Calculated properties

| crystal | symmetry | system | functional | result |
|---|---|---|---|---|
| orthorhombic CaMg14CrO16 | Pmmm | - | HSE06 | ion-clamped dielectric constant 3.16; refractive index 1.78; linear birefringence 0.018; normal-incidence reflectivity from ε∞ 0.078; optical polarizability 31.1 Å³ per formula unit |
| tetragonal BeCN2 | I-42d | temperature: 300 K | r2SCAN | lattice component of thermal conductivity (κl) 25 W m⁻¹ K⁻¹; lattice contribution to thermal conductivity in the isotopically pure limit 25 W m⁻¹ K⁻¹; κL at 100 nm grain size 15 W m⁻¹ K⁻¹; thermal diffusivity due to phonons 10 mm²/s; CV per unit volume 2.40 MJ/(m³ K); Cv-weighted anharmonic phonon linewidth as % of frequency 0.69 |